* HfO2:Zr in the polar orthorhombic phase at 75% cation substitution, the dopants filling adjacent (010) cation planes in turn, Zr24Hf8O64 supercell, cell shape and volume relaxed to zero stress: r²SCAN+rVV10 mean static dielectric constant at fixed strain 23.9, static dielectric constant along the long a axis at fixed strain 20.7, low-frequency dielectric constant along [010], clamped cell 25.8, static k value along the polar c axis at fixed strain 25.3
* Ba-substituted perovskite SrTiO3 (4 Ba on Sr sites per 8 formula units), one quasi-random cell, (001) film at +1% biaxial strain, space group Ama2, pseudocubic axes a ≤ b, single domain at 0 K and fixed strain: r²SCAN+rVV10 with PBEsol's Born charges and ε∞ (remark: this method missed its lab check; for one orientation of the dopants; the cell is polar, so this may be a frozen ferroelectric's response; omits the quantum motion that keeps real SrTiO3 non-polar) orientationally averaged static dielectric constant 136, static k value in the film thickness direction 300, static dielectric constant ε_0 in the a direction 54.3, b-axis static k value 54.3, static permittivity parallel to the c axis 300
* monoclinic (P21/c) ZrO2 with Ti on 18.8% of the cation sites, stress-free, one quasi-random Zr26Ti6O64 cell: r2SCAN mean static dielectric constant at fixed strain 23.4, smallest principal value of ε_r^S (static) 17.7, intermediate principal value of the clamped static dielectric tensor 23.8, maximum principal value of the clamped static dielectric tensor (constant strain) 28.6
* oxygen-deficient Mg-doped rutile TiO2 (1 Ti-site Mg and 1 O vacancy in 8 f.u.), single-domain (110) film at 0 K, biaxial strain of +2%, lowest-energy atomic arrangement found, space group P1, ideal rutile basis with a ≤ b, constant-strain values: LDA (remark: the same calculation in r2SCAN+rVV10 missed its lab check; for one orientation of the dopants; the cell is polar, so this may be a frozen ferroelectric's response; undoped rutile TiO2 comes out much too soft) orientationally averaged static dielectric constant 241, static k value in the film thickness direction 46.6, static dielectric constant ε_0 in the a direction 74.6, b-axis static k value 75.8, static permittivity parallel to the c axis 570
* monoclinic (P21/c) HfO2 with Y on 6.25% of the cation sites and compensating vacancies on 1.56% of the O sites, clamped to the polar phase's (001) plane at -2% biaxial strain, in its own lowest orientation, one quasi-random Hf30Y2O63 cell: r²SCAN+rVV10 (remark: not checked against measurements) mean static dielectric constant at fixed strain 16.4, clamped out-of-plane static dielectric constant with the long axis normal to the film and the 2-fold axis in-plane 14.4, direction-averaged optical permittivity 4.56, smallest principal value of ε_r^S (static) 14.0, intermediate principal value of the clamped static dielectric tensor 17.2, maximum principal value of the clamped static dielectric tensor (constant strain) 18.0
* monoclinic (P21/c) HfO2 with Al on 6.25% of the cation sites, Y on 6.25% of the cation sites and compensating vacancies on 3.12% of the O sites, stress-free, one quasi-random Hf28Al2Y2O62 cell: HSE06 mean static dielectric constant at fixed strain 16.7, smallest principal value of ε_r^S (static) 14.9, intermediate principal value of the clamped static dielectric tensor 17.1, maximum principal value of the clamped static dielectric tensor (constant strain) 18.1
* rutile TiO2 with 1 Si for Ti in 8 formula units, (110) film clamped to the lattice of IrO2, space group Cm, the ideal rutile cell's axes a ≤ b, single domain at 0 K and fixed strain: PBEsol (remark: the same calculation in r2SCAN+rVV10 missed its lab check; for one orientation of the dopants; the cell is polar, so this may be a frozen ferroelectric's response; undoped rutile TiO2 comes out much too soft) orientationally averaged static dielectric constant 53.7, static k value in the film thickness direction 60.9, static dielectric constant ε_0 in the a direction 58.9, b-axis static k value 58.9, static permittivity parallel to the c axis 43.2
* t-phase HfO2 (space group P42/nmc) with 3.12 cation% Ba and 6.25 cation% Nb, cell and ions relaxed to zero stress, single Hf29Nb2BaO64 SQS cell: LDA (remark: the same calculation in r2SCAN+rVV10 missed its lab check; the tetragonal cell is distorted, and is tetragonal only on average) mean static dielectric constant at fixed strain 31.5, smallest principal value of ε_r^S (static) 23.5, intermediate principal value of the clamped static dielectric tensor 33.6, maximum principal value of the clamped static dielectric tensor (constant strain) 37.4
* Pca2₁ Hf0.5Zr0.5O2 with La on 6.25% and P on 6.25% of the cation sites, cell and ions relaxed to zero stress, single Hf14Zr14La2P2O64 SQS cell: LDA (remark: the polar phase is strongly distorted; a more distorted form of the stress-free polar phase is lower; linear only in small fields) mean static dielectric constant at fixed strain 36.5, static dielectric constant along the long a axis at fixed strain 22.6, low-frequency dielectric constant along [010], clamped cell 30.9, static k value along the polar c axis at fixed strain 56.0
* anatase TiO2 co-doped with 1 Y substituting for Ti and 1 interstitial Li per 8 formula units, lowest-energy config. found, zero-stress cell, s.g. Cm, ideal-anatase axes a ≤ b, monodomain, const. strain, 0 K: LDA (remark: the same calculation in r2SCAN+rVV10 missed its lab check; a very soft mode makes the permittivity uncertain along one axis; functionals give different space groups; the cell is polar, so this may be a frozen ferroelectric's response) orientationally averaged static dielectric constant 83.7, static dielectric constant ε_0 in the a direction 42.6, b-axis static k value 188, static permittivity parallel to the c axis 20.8
* rutile TiO2 with 2 Ga for Ti and 1 Mo for Ti in 8 formula units, lowest arrangement found, stress-free, space group Imm2, the ideal rutile cell's axes a ≤ b, single domain at 0 K and fixed strain: LDA (remark: the same calculation in r2SCAN+rVV10 missed its lab check; the cell is polar, so this may be a frozen ferroelectric's response; undoped rutile TiO2 comes out much too soft) orientationally averaged static dielectric constant 79.8, static dielectric constant ε_0 in the a direction 87.0, b-axis static k value 87.0, static permittivity parallel to the c axis 65.3
* rutile TiO2 with 1 Al for Ti and 1 V for Ti in 8 formula units, lowest arrangement found, stress-free, space group P1, the ideal rutile cell's axes a ≤ b, single domain at 0 K and fixed strain: PBEsol (remark: the same calculation in r2SCAN+rVV10 missed its lab check; the cell is polar, so this may be a frozen ferroelectric's response; undoped rutile TiO2 comes out much too soft) orientationally averaged static dielectric constant 59.3, static dielectric constant ε_0 in the a direction 52.2, b-axis static k value 55.8, static permittivity parallel to the c axis 69.9
* tetragonal (P42/nmc) Hf0.5Zr0.5O2 with Mg on 3.12% of the cation sites and compensating vacancies on 1.56% of the O sites, stress-free, one quasi-random Zr16Hf15MgO63 cell: LDA (remark: the same calculation in r2SCAN+rVV10 missed its lab check; the cell is held, and may deform if free; functionals disagree widely) mean static dielectric constant at fixed strain 45.2, smallest principal value of ε_r^S (static) 20.2, intermediate principal value of the clamped static dielectric tensor 56.9, maximum principal value of the clamped static dielectric tensor (constant strain) 58.6
* monoclinic P21/c Hf0.5Zr0.5O2 with 3.12% cation-site Mg doping and 1.56% of O sites vacant for charge compensation, in-plane lattice fixed to the polar phase's (111) plane at 0% biaxial strain, most stable orientation of this phase, one Zr16Hf15MgO63 special quasirandom structure: LDA (remark: not checked against measurements; the monoclinic phase is strongly distorted) mean static dielectric constant at fixed strain 26.2, out-of-plane static dielectric constant at constant strain, long axis about 55° and twofold axis about 55° off the film normal, the normal lying in its acute angle 23.0, direction-averaged optical permittivity 5.07, smallest principal value of ε_r^S (static) 17.0, intermediate principal value of the clamped static dielectric tensor 23.0, maximum principal value of the clamped static dielectric tensor (constant strain) 38.7
* polar o-Hf0.5Zr0.5O2 with 18.8% of the cations replaced by Sn, cell and ions relaxed to zero stress, single Hf13Zr13Sn6O64 SQS cell: HSE06 mean static dielectric constant at fixed strain 23.6, static dielectric constant along the long a axis at fixed strain 18.0, low-frequency dielectric constant along [010], clamped cell 24.7, static k value along the polar c axis at fixed strain 28.0
* Pca2₁ ZrO2 with Sc on 6.25% and Mo on 3.12% of the cation sites, cell and ions relaxed to zero stress, single Zr29Sc2MoO64 SQS cell: HSE06 mean static dielectric constant at fixed strain 26.1, static dielectric constant along the long a axis at fixed strain 21.2, low-frequency dielectric constant along [010], clamped cell 28.2, static k value along the polar c axis at fixed strain 28.9
* rutile TiO2 supercell (8 formula units) with 1 Al and 1 Ta substituting for Ti atoms, most stable configuration found, (001)-oriented film, +2% in-plane biaxial strain, Cm symmetry, axes of the ideal rutile cell, a ≤ b, monodomain, fixed strain, 0 K: LDA (remark: the same calculation in r2SCAN+rVV10 missed its lab check; the cell is polar, so this may be a frozen ferroelectric's response; undoped rutile TiO2 comes out much too soft) orientationally averaged static dielectric constant 115, static k value in the film thickness direction 99.7, static dielectric constant ε_0 in the a direction 123, b-axis static k value 123, static permittivity parallel to the c axis 99.7
* P21/c ZrO2 with 6.25% of the cations replaced by Ce, in-plane lattice fixed to the polar phase's (001) plane at +1% biaxial strain, most stable orientation of this phase, one Zr30Ce2O64 special quasirandom structure: PBEsol (remark: not checked against measurements) mean static dielectric constant at fixed strain 22.3, clamped out-of-plane static dielectric constant with the long axis normal to the film and the 2-fold axis in-plane 18.4, direction-averaged optical permittivity 5.48, smallest principal value of ε_r^S (static) 18.2, intermediate principal value of the clamped static dielectric tensor 23.9, maximum principal value of the clamped static dielectric tensor (constant strain) 24.9
* polar orthorhombic ZrO2 (space group 29) with cation-site Mg at 3.12% and compensating O vacancies on 1.56% of the O sublattice, (111) layer biaxially strained by 0%, one Zr31MgO63 quasirandom cell, no configurational averaging: r2SCAN (remark: not checked against measurements) mean static dielectric constant at fixed strain 25.8, κ along the surface normal of the film (static, fixed strain) 26.1, direction-averaged optical permittivity 4.95, static dielectric constant along the long a axis at fixed strain 21.6, low-frequency dielectric constant along [010], clamped cell 27.5, static k value along the polar c axis at fixed strain 28.3
* polar orthorhombic (Pca21) ZrO2 with Y on 12.5% of the cation sites and compensating vacancies on 3.12% of the O sites, with the dopants clustered on neighbouring sites, stress-free, Zr28Y4O62 cell: HSE06 (remark: the polar phase is strongly distorted) mean static dielectric constant at fixed strain 27.8, direction-averaged optical permittivity 4.52, static dielectric constant along the long a axis at fixed strain 22.5, low-frequency dielectric constant along [010], clamped cell 27.6, static k value along the polar c axis at fixed strain 33.3
* P42/nmc tetragonal HfO2, Er on 6.25% of cation sites, compensating O vacancies on 1.56% of O sites, in-plane lattice fixed to the polar phase's (001) plane at 0% biaxial strain, most stable orientation of this phase, one Hf30Er2O63 special quasirandom structure: r²SCAN+rVV10 (remark: this method missed its lab check; the tetragonal cell is distorted, and is tetragonal only on average; linear only in small fields) mean static dielectric constant at fixed strain 37.2, strain-clamped static relative permittivity normal to the film, fourfold axis perpendicular to the film normal 42.6, smallest principal value of ε_r^S (static) 20.5, intermediate principal value of the clamped static dielectric tensor 35.2, maximum principal value of the clamped static dielectric tensor (constant strain) 56.0
* polar orthorhombic (Pca21) Hf0.5Zr0.5O2 with Y on 12.5% of the cation sites and compensating vacancies on 3.12% of the O sites, stress-free, one quasi-random Hf14Zr14Y4O62 cell: PBEsol mean static dielectric constant at fixed strain 25.9, static dielectric constant along the long a axis at fixed strain 21.7, low-frequency dielectric constant along [010], clamped cell 26.0, static k value along the polar c axis at fixed strain 29.9
* RP-phase Sr3Ti2O7, (001) film clamped to the lattice of LaNiO3, space group Ccce, the ideal Ruddlesden-Popper cell's axes a ≤ b, single domain at 0 K and fixed strain: r²SCAN+rVV10 with PBEsol's Born charges and ε∞ (remark: this method missed its lab check) orientationally averaged static dielectric constant 52.1, static k value in the film thickness direction 35.1, static dielectric constant ε_0 in the a direction 60.6, b-axis static k value 60.6, static permittivity parallel to the c axis 35.1
* Pca2₁ Hf0.5Zr0.5O2 with La on 6.25% and Ta on 6.25% of the cation sites, (001) layer biaxially strained by 0%, one Hf14Zr14La2Ta2O64 quasirandom cell, no configurational averaging: PBEsol (remark: not checked against measurements) mean static dielectric constant at fixed strain 26.4, κ along the surface normal of the film (static, fixed strain) 26.9, direction-averaged optical permittivity 5.37, static dielectric constant along the long a axis at fixed strain 22.8, low-frequency dielectric constant along [010], clamped cell 29.4, static k value along the polar c axis at fixed strain 26.9
* monoclinic P21/c Hf0.5Zr0.5O2 with 6.25% cation-site Sc doping and 1.56% of O sites vacant for charge compensation, in-plane lattice fixed to the polar phase's (111) plane at +1% biaxial strain, most stable orientation of this phase, one Hf15Zr15Sc2O63 special quasirandom structure: r2SCAN (remark: not checked against measurements) mean static dielectric constant at fixed strain 19.7, static permittivity normal to the film at fixed strain, with its long axis at about 55° to the film's normal, its twofold axis at about 55° to the film's normal and the normal within its obtuse angle 20.6, direction-averaged optical permittivity 4.82, smallest principal value of ε_r^S (static) 17.2, intermediate principal value of the clamped static dielectric tensor 20.6, maximum principal value of the clamped static dielectric tensor (constant strain) 21.3
* HfO2, tetragonal, S.G. P42/nmc, 6.25% of cation sites occupied by Ti, in-plane lattice fixed to the polar phase's (111) plane at 0% biaxial strain, most stable orientation of this phase, one Hf30Ti2O64 special quasirandom structure: r2SCAN (remark: the same calculation in r2SCAN+rVV10 missed its lab check; the tetragonal cell is distorted, and is tetragonal only on average; functionals disagree widely) mean static dielectric constant at fixed strain 72.3, strain-clamped static relative permittivity normal to the film, c axis at about 55° to the normal 41.1, smallest principal value of ε_r^S (static) 18.5, intermediate principal value of the clamped static dielectric tensor 51.6, maximum principal value of the clamped static dielectric tensor (constant strain) 146.8
* P42/nmc tetragonal ZrO2, Sr on 3.12% of cation sites, compensating O vacancies on 1.56% of O sites, in-plane lattice fixed to the polar phase's (001) plane at -1% biaxial strain, most stable orientation of this phase, one Zr31SrO63 special quasirandom structure: r2SCAN (remark: the same calculation in r2SCAN+rVV10 missed its lab check) mean static dielectric constant at fixed strain 56.2, strain-clamped static relative permittivity normal to the film, fourfold axis perpendicular to the film normal 78.5, smallest principal value of ε_r^S (static) 21.3, intermediate principal value of the clamped static dielectric tensor 58.4, maximum principal value of the clamped static dielectric tensor (constant strain) 88.7
* P21/c HfO2 with 18.8% of the cations replaced by Si, cell and ions relaxed to zero stress, single Hf26Si6O64 SQS cell: HSE06 (remark: the monoclinic phase is strongly distorted) mean static dielectric constant at fixed strain 18.6, smallest principal value of ε_r^S (static) 15.8, intermediate principal value of the clamped static dielectric tensor 18.6, maximum principal value of the clamped static dielectric tensor (constant strain) 21.3
* polar o-Hf0.5Zr0.5O2 with 12.5% of the cations replaced by Ce, (111) layer biaxially strained by +2%, one Hf14Zr14Ce4O64 quasirandom cell, no configurational averaging: r2SCAN (remark: not checked against measurements) mean static dielectric constant at fixed strain 29.4, κ along the surface normal of the film (static, fixed strain) 27.7, direction-averaged optical permittivity 5.13, static dielectric constant along the long a axis at fixed strain 23.8, low-frequency dielectric constant along [010], clamped cell 31.5, static k value along the polar c axis at fixed strain 33.0
* polar o-HfO2 with 6.25% of the cations replaced by Si, (001) layer biaxially strained by -1%, one Hf30Si2O64 quasirandom cell, no configurational averaging: LDA (remark: not checked against measurements) mean static dielectric constant at fixed strain 22.9, κ along the surface normal of the film (static, fixed strain) 25.9, direction-averaged optical permittivity 5.08, static dielectric constant along the long a axis at fixed strain 18.3, low-frequency dielectric constant along [010], clamped cell 24.7, static k value along the polar c axis at fixed strain 25.9
* anatase TiO2 with 2 La for Ti and 1 O vacancy in 8 formula units, lowest arrangement found, stress-free, space group P1, the ideal anatase cell's axes a ≤ b, single domain at 0 K and fixed strain: PBEsol (remark: the same calculation in r2SCAN+rVV10 missed its lab check; the anatase cell is probably only metastable; the anatase cell is partly reconstructed) orientationally averaged static dielectric constant 20.1, static dielectric constant ε_0 in the a direction 27.6, b-axis static k value 16.8, static permittivity parallel to the c axis 15.8
* rutile-type TiO2, (001)-oriented film with 25% of the coherent strain on WO2, I-4 symmetry, axes of the ideal rutile cell, a ≤ b, monodomain at 0 K and fixed strain: r²SCAN+rVV10 with PBEsol's Born charges and ε∞ (remark: this method missed its lab check; its symmetry isn't settled; undoped rutile TiO2 comes out much too soft) orientationally averaged static dielectric constant 221, static k value in the film thickness direction 319, static dielectric constant ε_0 in the a direction 172, b-axis static k value 172, static permittivity parallel to the c axis 319